Computed values

O on N's site with added H near the interface of Si3N4 on the polar faces of Al0.25Ga0.75N, cation-polar (0001) Al0.25Ga0.75N/Si3N4 interface #1, site 4.1 Å into Al0.25Ga0.75N by TASK (remark: one site in one model; a metastable level in HSE06; the passivant doesn't stay bonded at the defect; its depth differs with its charge; the same calculation in HSE06 missed its lab check) -> thermodynamic charge-state transition energy (+2/+1) from the valence band top of Al0.25Ga0.75N 2.75 eV
Al replacing Si near the interface of SiO2 on the polar Al0.25Ga0.75N surfaces, SiO2/Al0.25Ga0.75N interface #2 (N-polar, (000-1)), 1.9 Å on the amorphous SiO2 side, bonded to 1N+3O by DFT-HSE06 (remark: one site in one model; this method missed its lab check) -> thermodynamic charge-state transition energy (0/-1) from the valence band top of Al0.25Ga0.75N 1.31 eV, Ec − E(0/-1), Al0.25Ga0.75N 2.41 eV, ε(0/-1) − E_VBM, a-SiO2 2.16 eV, Ec − E(0/-1), amorphous SiO2 5.31 eV
nitrogen vacancy near the Al2O3/Al0.25Ga0.75N(0001) interface, distance from interface 1 1.5 Å, within Al0.25Ga0.75N, (0001) Ga-face in contact with Al2O3 by HISS (remark: one site in one model; the defect moves or rebonds away from this site; includes a wider rearrangement of the stack; an unsure charge correction; the same calculation in HSE06 missed its lab check) -> thermodynamic charge-state transition energy (+3/+1) from the valence band top of Al0.25Ga0.75N 2.87 eV